Simulation summary

Formula & Space group & System & Theory & Remark & Substitution energy E$_{sub}$ [eV] \\
\hline
TiMoS$_2$Te$_2$ & P$\bar{6}$m2 & substitutional scandium impurity at the molybdenum site (ScMo), sublattice concentration 1/4 & rev-vdW-DF2 & - & -1.4 \\
W$_2$SnS$_4$Se$_2$ & P1 & substitutional tellurium impurity at the sulfur site (TeS) (site 4 of 4), sublattice concentration 1/16 & N12 & doubtful: it includes the strain energy of another functional's geometry & 0.6 \\
C-type Gd$_2$O$_3$ & - & substitutional hydrogen impurity at the oxygen site (HO), sublattice concentration 1/24 & hybrid DFT (HSE06) & - & 5.8 \\
Al$_4$As$_3$Sb & I$\bar{4}$2m & substitutional selenium impurity at the antimony site (SeSb), sublattice concentration 1/4 & DFT (r2SCAN) & - & -0.2 \\
Zn$_2$SiO$_4$-II & - & substitutional bromine impurity at the oxygen site (BrO), sublattice concentration 1/16 & DFT (LDA) & doubtful: it includes the strain energy of another functional's geometry & 5.3 \\
pyrochlore La$_2$Sn$_2$O$_7$ & - & substitutional copper impurity at the tin site (CuSn), sublattice concentration 1/8 & PET-OMat-S+D3(BJ) (machine-learned potential) & - & 5.9 \\
chalcopyrite ZnSnAs2 & I-42d & Co substituting for Zn, 1 in 10 & DFT (r2SCAN) & - & 0.9 \\
Ti$_5$In$_{11}$ & P4mm & substitutional germanium impurity at the indium site (GeIn) (site 6 of 7), sublattice concentration 1/22 & r2SCAN+SOC & doubtful: it includes the strain energy of another functional's geometry & 0.1 \\
Fr$_2$TaCl$_6$ & Fm$\bar{3}$m & substitutional sulfur impurity at the chlorine site (SCl), sublattice concentration 1/24 & r2SCAN+SOC & - & 0.2 \\
In3Te4 & R-3m & Cl substituting for Te (3-fold site), 1 in 16 & HSE06+D3(BJ) & doubtful & -0.9 \\
ZrPtSe$_4$ & C2/m & substitutional iodine impurity at the selenium site (ISe) (next to 3 Pt), sublattice concentration 1/24 & HSE06+D3(BJ) & doubtful: it includes the strain energy of another functional's geometry & 0.7 \\
HfPd$_9$Zn$_2$ & P4/mmm & substitutional iron impurity at the palladium site (FePd) (site 3 of 4), sublattice concentration 1/18 & r2SCAN+rVV10 & - & -0.1 \\
Pt$_9$ZnIn$_2$ & P4/mmm & substitutional cadmium impurity at the indium site (CdIn), sublattice concentration 1/4 & r2SCAN+SOC & doubtful: it includes the strain energy of another functional's geometry & 0.8 \\
chalcopyrite ZnSiAs2 & I-42d & In substituting for Zn, 1 in 8 & SCAN & doubtful: it includes the strain energy of another functional's geometry & 1.3 \\
PbSnO$_3$ & R$\bar{3}$ & substitutional antimony impurity at the tin site (SbSn), sublattice concentration 1/8 & BEEF-vdW & doubtful: it includes the strain energy of another functional's geometry & 1.7 \\
BeGePAs & I2$_1$2$_1$2$_1$ & substitutional bismuth impurity at the phosphorus site (BiP), sublattice concentration 1/16 & PET-OMat-S (machine-learned potential) & - & 1.6 \\
VMo$_2$CrO$_6$ & R3 & substitutional niobium impurity at the chromium site (Nb$_{Cr}$), sublattice concentration 1/4 & DFT (PBEsol) & - & -1.1 \\
CdZn2Se2Te & Cm & S substituting for Se (next to 4 Zn), 1 in 12 & DFT (r2SCAN) & - & -0.1 \\
beta-InSe & P63/mmc & Ga substituting for In, 1 in 16 & r2SCAN+D3(BJ) & - & 0.1 \\
Cu2HgSnS3Se & Cm & I substituting for Se, 1 in 4 & DFT (r2SCAN) & - & 1.0 \\
Al & I4/mmm & indium on a lattice site (InAl), sublattice concentration 1/36 & DFT (LDA) & doubtful: it includes the strain energy of another functional's geometry & 0.6 \\
BaSrPdAg & F$\bar{4}$3m & substitutional nickel impurity at the silver site (NiAg), sublattice concentration 1/8 & PET-OMat-S (machine-learned potential) & - & 1.0 \\
L12 PdCu3 & Pm-3m & Pt substituting for Cu, 1 in 24 & PET-OMat-S (machine-learned potential) & - & -0.1 \\
RuLaBa2O6 & R-3, No. 148 & Zn substitutional on Ru, 1 out of 4 & r2SCAN+rVV10 & not the ground state & 3.9 \\